Calculations on a substrate-free HfO₂ film with a thickness of 6 cation layers, cut parallel to the (010) plane of the polar Pca21 crystal (polar c axis, +1.5% in-plane biaxial strain, unpassivated) with HSE06 on r2SCAN+rVV10 geometries (remark: not checked against measurements) yield an E_bulk(parent crystal, same strain) − E_bulk(monoclinic P21/c, unstrained) of 88.9 meV per cation.